Computed values

With ωB97M-V//r²SCAN+rVV10, we obtain for H2O adsorbed on a full inhibitor layer of butylphosphonic acid (bound by BuPO3H2 + OH* → PC4H10O3* + H2O; 0.7 per nm²) on methylated amorphous SiO2 (a model of SiOCH), with 2.8 Si-CH3 and 1.4 OH per nm² (1.45 nm² cell) (remark: r2SCAN+rVV10 missed its lab check on layers' densities and losses; one patch of a glass that a learned potential made; the slab may have a lower form) an energy of molecular adsorption, with negative values meaning bound of -0.45 eV.
Calculations on the gas-phase reaction Rh(Me-amd)(C2H4)2 + H2 → RhH(C2H4)2 + HMe-amd (Me-amd: N,N'-dimethylacetamidinato) with transition-state theory on CCSD(T)//PBE0-D3(BJ) (remark: not checked against measurements; the saddle lies below the separated products; oxidative addition wasn't searched) yield a log10 of the reaction frequency per molecule (s⁻¹) in 100 Pa of co-reactant at 200 °C of -5.4, a log10 of the reaction frequency per molecule (s⁻¹) in 100 Pa of co-reactant at 300 °C of -3.9 and a log10 of the reaction frequency per molecule (s⁻¹) in 100 Pa of co-reactant at 400 °C of -2.9.
With r²SCAN-D4//ωB97X-D3(BJ), we obtain for the reactant adduct of the vapor-phase abstraction step HfI4 + CH3 → HfI3 + CH3I (2S+1 = 2) (remark: not checked against measurements; strong spin-orbit coupling is left out) an enthalpy relative to the separated reactants at 298 K of -11.9 kJ/mol.
With HSE06 on r²SCAN geometries, we obtain for an In atom (bonded to 4 O and 1 H; to 5 O without the defect; 1.84 Å from the defect) at an O vacancy holding two H (charge 0; as two H on metals; the missing O was bonded to 2 In, 1 Ga and 1 Zn; nearest metals In at 2.1 Å, Zn at 2.2 Å, Ga at 2.3 Å, In at 2.6 Å and Zn at 3.0 Å) in non-crystalline InGaZnO4 (remark: such values missed their lab check, which had only other elements; a learned potential made the glass) an indium-115 quadrupolar coupling C_Q of -270 MHz.
With r²SCAN+rVV10, we obtain for wurtzite Al0.67Sc0.33N containing 16.7 at.% gallium relative to total cations ((0001) thin film under 0% biaxial strain, one quasirandom Al24Sc16Ga8N48 supercell, monodomain state) (remark: not checked against measurements) a stiffness coefficient C11 of 306 GPa, a stiffness coefficient C12 of 150 GPa, a stiffness coefficient C13 of 132 GPa, a stiffness coefficient C33 of 217 GPa and a stiffness coefficient C44 of 96 GPa.
With rev-vdW-DF2, we obtain for the reaction SiI2N(C(CH3)(NCH3))(CH3)* → SiIN(C(CH3)(NCH3))(CH3)* + I* on Ni/Si-terminated NiSi(111) (remark: not checked against measurements) a surface reaction energy ΔE, each adsorbate in its own cell of -0.38 eV.
Calculations on NF3/wz-ZnO(10-10), hydroxylated (terminal OH: 3.0 nm⁻², bridging OH: 3.0 nm⁻², H2O: 3.0 nm⁻²) (undissociated, 0.75 molecules/nm²) with HSE06-D3//r²SCAN+rVV10 (remark: not checked against measurements; at best metastable, as a reacted form is lower in r2SCAN+rVV10) yield an E_slab+ads − E_slab − E_ads,free of -0.15 eV.
Calculations on an O atom (bonded to H and C, and to Ga of the surface) of intact adsorbed EtOH on bare, unpassivated (110) GaAs (surface coverage 0.74 nm⁻²) with PBEsol ΔSCF on r²SCAN+rVV10 geometries (remark: not checked against measurements) yield a core-level O 1s binding-energy shift (relative to O bonded to H and C in gaseous EtOH) of -0.47 eV.
Calculations on silver impurity at the CSL Σ9 (221)[1-10] symmetric tilt boundary in fcc copper (X_Cu substitutional at the GB, distance to GB plane 3.4 Å, one X atom per 0.77 nm²) with r²SCAN (remark: this method missed its lab check) yield an E_seg vs. substitutional solute in bulk Cu (E_seg < 0: segregation favored) of -0.06 eV.
Calculations on the gas-phase dissociative electron attachment e⁻ + MoCl4(NEt2) → MoCl3(NEt2) + Cl⁻ with r²SCAN-D4//ωB97X-D3(BJ) (remark: not checked against measurements) yield a thermodynamic energy threshold E_thr at 0 K of -0.99 eV.
Calculations on wurtzite Al0.750Gd0.250N, 180° domain wall, (10-10) wall plane (IDB* zigzag inversion boundary, a single random decoration of 216 lattice sites) with PBEsol on r²SCAN+rVV10 geometries (remark: not checked against measurements) yield an EDW of 111 mJ/m² and a mean Eb for domain wall motion by one step, wall kept flat of 395 mJ/m².
Calculations on SnEt4 adsorbed on hydroxylated α-Al2O3(0001), with 15.3 bridging OH per nm² (undissociated, 0.73 molecules/nm²) with r²SCAN+rVV10 in VASP (remark: not checked against measurements) yield an E_slab+ads − E_slab − E_ads,free of -0.80 eV.
With r²SCAN, we obtain for wurtzite AlN containing 25 at.% dysprosium relative to total cations (unstressed single-domain crystal, disorder represented by a single Al36Dy12N48 quasirandom cell) (remark: the same calculation in r2SCAN+rVV10 missed its lab check) a d33 piezoelectric coefficient of 10.7 pm/V, a d31 piezoelectric coefficient of -4.7 pm/V, a d15 piezoelectric coefficient of -4.4 pm/V and an effective piezoelectric coefficient d33,f of a clamped film along c of 6.60 pm/V.
With HSE06, we obtain for the Vac_Si-O_i complex in 4H-CSi (4H polytype, charge -1, spin 1/2, on the hexagonal site of Si, about Cs symmetry, nucleus: Si with 4 C at 1.84 to 1.90 Å, 1.84 Å from the atom with the most spin) (remark: the isotropic part lacks core polarization) a weakest principal silicon-29 hyperfine coupling of 29.1 MHz, a ²⁹Si hyperfine parameter A2 (principal values ordered by magnitude) of 29.1 MHz and a largest-magnitude principal component of A(²⁹Si) of 30.7 MHz.
With r²SCAN-D4/SMD//B3LYP-D4, we obtain for aqueous-phase scission of the silicon–oxygen bond in Si(OSiH3)(OH)2-OSiH3 (a molecular model for SiO2) by the OH⁻ ion (microsolvated by 3 extra waters, 1 mol/L etchant, associative route) (remark: this method missed its lab check) an activation free energy at 25 °C (largest rise from the reactants or any earlier minimum) of 54.5 kJ/mol and a common logarithm of the transition-state theory (TST) rate per bond per second in 1 molar etchant at 25 °C of 3.2.
Calculations on the gas-phase reaction GeF(OH)3 → GeF(OH)2 + OH with PBE0-D3(BJ) (remark: not checked against measurements) yield a BDE at 298 K of 418.5 kJ/mol and an entropy of reaction at 298 K and 1 bar of 149 J/(mol K).
With TASK on r²SCAN geometries, we obtain for SiGe (F-43m) with C on 0.926% of the Si sites (2.2×10²⁰ cm⁻³) (ordered alloy, periodic array of neutral dopants, at the undoped r2SCAN lattice, no spin-orbit coupling) (remark: not checked against measurements) a doping-induced valence band edge shift (aligned at the host cores) of -0.002 eV, a retained spectral weight at the valence band maximum (VBM) of 99 %, a percentage contribution of carbon to the valence band maximum (VBM) of 0.4 %, a doping-induced conduction band edge shift (aligned at the host cores) of 0.000 eV, a spectral weight retained by the conduction band edge of 98 % and a C-projected weight of the conduction-band edge of 0.6 %.
With DD-r²SCAN, we obtain for interstitial Rh in beta-Si3N4 (P63/m) (in its lowest form at each charge) (remark: not checked against measurements) a minimum principal component of the elastic dipole tensor, charge state -1, Fermi level at the valence band maximum (positive for expansion) of -0.6 eV, an intermediate principal double-force moment of the defect (elastic dipole, positive = expansive), charge -1, Fermi level at the top of the valence band of 1.9 eV and a P_max(q = -1, EF = E_VBM), largest eigenvalue of the elastic dipole tensor (positive = expansion) of 12.7 eV.
Calculations on a shorted thin-film capacitor of wurtzite-structured Zn0.67Mg0.33O(0001) with N-terminated TaN(111) as top and bottom electrodes (tFE = 8 cation layers, ordered alloy (minority-cation zigzag chains), B1-TaN strained to match the FE, single domain, abrupt electrode/FE interfaces) with RPBE on r²SCAN+rVV10 geometries (remark: the same calculation in r2SCAN+rVV10 missed its lab check; an electrode reconstructed; sensitive to the k-mesh; carriers spilled into the film in r2SCAN+rVV10, so barriers and fields reflect a pinned band edge, not the interface; includes any change in the interface's bonding) yield a Φn(P away from electrode) − Φn(P toward electrode) of -0.53 eV.
With r²SCAN+rVV10 on rescaled rev-vdW-DF2 geometries, we obtain for oxygen incorporated at one Al lattice site 5.3 Å beneath the Al3Ta(110) surface (Al-terminated) (O shifts off the site during geometry optimization) (remark: the same calculation in rev-vdW-DF2 missed its lab check on pure metals) a formation energy of substitutional O on the Al site relative to H2O(g) − H2(g) and Al(s) of 2.57 eV.
With ωB97M-V//ωB97X-D3(BJ), we obtain for the gas-phase dissociation Si2Cl6⁻ → SiCl3⁻ + SiCl3 (remark: not checked against measurements) a reaction energy for dissociation at 0 K of 1.54 eV.
Calculations on O adatom on Mo(110) precovered with 7.1 N atoms per nm² (surface cell area 1.12 nm²) with rev-vdW-DF2 (remark: this method missed its lab check on clean surfaces; the layer rearranges into a higher form than its reference, and a lower one may exist) yield a reaction energy of formation from gaseous H2O and gaseous H2 of -1.34 eV and an adsorption energy relative to that on the clean surface (positive = destabilized) of 0.49 eV.
Calculations on a free-standing (011) film of 12 cation layers cut from polar orthorhombic (Pca21) HfO2 (polar axis c, with 1 × (OH⁻ added on the positive face and H⁺ added on the negative face) per 37 Å² cell) with r²SCAN+rVV10 (remark: not checked against measurements) yield an average bond length of 2-fold coordinated O at the positive polar surface of 1.98 Å, an average net atomic charge (Bader) of oxygen with 2 cation neighbors at the polarization's positive face of -1.26 e, an average bond length of 3-fold coordinated O at the positive polar surface of 2.09 Å, an average net atomic charge (Bader) of oxygen with 3 cation neighbors at the polarization's positive face of -1.29 e, a mean bond distance of OH with 1 neighboring cation at the surface with positive polarization charge of 1.93 Å and a mean Bader charge on OH bonded to 1 cation at the positive polar face of -0.63 e.
Calculations on the reaction Si-O + HF → Si-F + H-O of one molecule with one Si-O bond in amorphous SiOₓ with x = 1.5 (modelled as Si44O66) (at one 1.64 Å bond picked as typical, with the attacked Si bonded to 4 O, and the leaving O to 2 Si at an angle of 124° to the bond) with r²SCAN on r²SCAN+rVV10 geometries (remark: not checked against measurements; the glass is a bond-switching model) yield an energy of the molecular precursor state relative to the gas-phase molecule plus the empty glass of -0.39 eV.
Calculations on substitutional In solute on the Ru site at the (0001) growth fault (I1) in Ru (P6_3/mmc) with r²SCAN (remark: this method missed its lab check; the reference site may not be converged) yield a Δγ per 1% of sites (dilute random solution estimate) of -23.4 mJ/m².
Calculations on Sc-site Cu at the [001] symmetric tilt Σ5 (310) boundary in the L1₂ intermetallic Al3Sc (on the most open Sc site of the GB, 1 solute/1.06 nm²) with r²SCAN (remark: not checked against measurements; the solute relaxes over 1 Å off that site) yield an impurity segregation energy with respect to a substitutional lattice site in bulk Al3Sc (negative if bound) of -0.43 eV.
Calculations on NaCl-type AlN with Sc substituting 16.7% of the cations (cell and ions relaxed to zero stress, single Al40Sc8N48 SQS cell) with LDA yield a unit-cell dimension a of 4.097 Å.
With ωB97M-V//ωB97X-D3(BJ), we obtain for gaseous AsH2Et (name: ethylarsine) a ΔE_relax (cation, neutral geometry → cation geometry) of -0.58 eV.
Calculations on the reaction AsH3(g) → AsH2* + H* (dissociative adsorption) at facing atoms of two dimer rows (bare Si and bare Si) on 2×1-reconstructed clean Si(001) (2.36 nm² surface cell) with r²SCAN+rVV10 (remark: this method missed its lab check on barriers; a state with two lone dangling bonds may have a lower, spin-polarized form) yield an activation energy from the adsorbed state of 0.13 eV, a TS energy vs. separated reactants of -0.88 eV and an Ea,rev of 1.44 eV.
Calculations on the aqueous cleavage of the Si-N bond of Si(NHSiH3)2(OH)-NHSiH3 (a cluster model of silicon nitride) by water (helped by NH4⁺) (microsolvated by 3 extra waters, 1 mol/L etchant, associative route) with r²SCAN-D4/SMD//B3LYP-D4 (remark: this method missed its lab check; the change with temperature is unreliable; ωB97M-V's Si-N barriers are far below those from measured etch rates) yield a common logarithm of the transition-state theory (TST) rate per bond per second in 1 molar etchant at 80 °C of -1.5.
With PBE0-D3(BJ)/SMD//B3LYP-D4 with no outer waters, we obtain for the aqueous conversion of [Zn(NH3)2(OH)(H2O)2]⁺ (trigonal bipyramidal, singlet) to [Zn(NH3)2(OH)(H2O)]⁺ (tetrahedral, singlet) (balanced by liquid water) (remark: not checked against measurements) a ΔG°(25 °C) of -9.5 kJ/mol.
With r²SCAN, we obtain for a vacancy on an O site in a stack of m-HfO2(010) with Pt(111) electrodes on both sides (site in the monoclinic-phase HfO2 film with 3 Hf bonds, 7.1 Å from the electrode's outermost plane at interface 1, 9.4×10¹³ cm⁻²) (remark: one site in one model) a charge state at the electrode Fermi level of 2 e, a number of electrons donated to the metal gate by the defect, Bader partitioning of 0.81 and a d_min(Hf–Hf) across the vacancy of 3.62 Å.